Computed values

Within r²SCAN, tetragonal diniobium nitride (Nb2N) (I41/amd) is found to have a calculated band gap of 0.00 eV. Experimentally, Nb2N (hexagonal, P63/mmc) has a band gap of 0 eV (a metal, no gap).
Within r2SCAN+rVV10, Na2SrSbH (P4/mbm) is found to have a volume of 23.9 Å³/atom.